Computed values

compound; symmetry; case; method; remark; result
Ti4CSb2; I4/mmm; (001) surface, 21.0 Å film; HSE06 hybrid DFT; -; work function 3.7 eV
Al₄CoNi₂Ru; P4/mmm, No. 123; In-on-Ru substitution (In_Ru), substitution level 1/4; OFR2; -; "near-Fermi-level density of states (DOS, window half-width ≈ 0.4 eV) 0.434 states/eV per atom; spin polarization near the Fermi level -4.80 %; net μ_spin per cell 3.425 μ_B; largest on-site spin moment 0.838 μ_B"
C₈Si₅Ta₃; P3m1, No. 156; -; r2SCAN meta-GGA; -; "a-axis lattice constant 3.175 angstrom; unit-cell edge length c 21.62 angstrom"
CrO₄W; Cmmm, No. 65; Sb-on-W substitution (Sb_W), substitution level 1/4; r2SCAN meta-GGA; "not the ground state; doubtful: the cells may differ in a second way, such as a distortion that only some of them made, so their differences needn't come from the stated change"; substitutional energy 2.1 eV
B₃Si; Imma, No. 74; -; PET-OMAD-S (machine-learned potential); -; E_f 0.0 eV/atom
La₅NS₄; R-3m, No. 166; -; DFT (PBEsol); -; V/N 23 Å^3/atom
CuGa₅Te₈; P-42m, No. 111; neutral Ga vacancy (V_Ga) (site 2 of 2), 28-atom cell, μi = μi(pure element); N12; doubtful: it includes the strain energy of another functional's geometry; formation energy E_f 2.1 eV
ZrCo3Ni3Ge6; P31m; neutral Co vacancy, 39-atom cell, from the pure elements; r2SCAN+rVV10; -; formation energy E_f 0.7 eV
MoTa₇; P2/m, No. 10; -; r2SCAN meta-GGA; -; "a-axis lattice constant 2.870 angstrom; b 9.242 angstrom; unit-cell edge length c 5.427 angstrom"
NbPdSi(0 1 0) surface; Pnma, No. 62; 7.5 Å thin film; HSE12s; -; near-Fermi-level density of states (DOS, window half-width ≈ 0.2 eV) 0.537 states/eV per atom
Ir₂NbSb₂Y(0 1 0) surface; Pmn2₁, No. 31; 9.0 Å thin film; HSE06 hybrid DFT; -; calculated direct band gap 0.443 eV
Au₇Pd₃; C2/m, No. 12; -; WC; -; near-Fermi-level density of states (DOS, window half-width ≈ 0.4 eV) 0.419 states/eV per atom
V5W4Cr; P4/mmm; (101) surface, 11.8 Å film; DFT (PBEsol); -; calculated band gap 0.0 eV
V2Se3; C2/m; neutral Se vacancy (site 1 of 3), 30-atom cell, V-rich; r2SCAN+D3(BJ); doubtful; formation energy E_f 1.3 eV
Sn2HfSiO6; R3; sheet, 4 layers; rMS-RPBEl; -; calculated band gap 2.2 eV
SrMnNiAs2; I-4m2; (100) surface, 8.0 Å film; DFT (PBEsol); -; "near-Fermi-level density of states (DOS, window half-width ≈ 0.2 eV) 0.587 states/eV per atom; spin polarization near the Fermi level 10.54 %; largest on-site spin moment 2.726 μ_B"